First-principles data

| Compound | Space group | Case | Method | Depth of empty surface states below the conduction band minimum [eV] | Directionally averaged tensile surface stress [N/m] |
|---|---|---|---|---|---|
| Sn2MoO6 | P4_2/mnm, #136 | (101) surface, O-terminated, with Sn, O, O and Mo beneath | r2SCAN+U | 0.36 | 0.7 |
| Tutton's salt Cs2Mn(SO4)2·6H2O | - | (10-2) surface, H-terminated, with H and H beneath | r2SCAN+U | 0.12 | 0.3 |
| Na14Mn2O9 | P-3, #147 | (2-1-11) surface, Na-terminated, with Na and Na3Mn beneath | r2SCAN+U | 0.19 | 0.9 |
| monoclinic beta-MoO3 | - | (110) surface, terminated by 2 O, with Mo2O3 beneath | r2SCAN meta-GGA | 0.39 | 1.2 |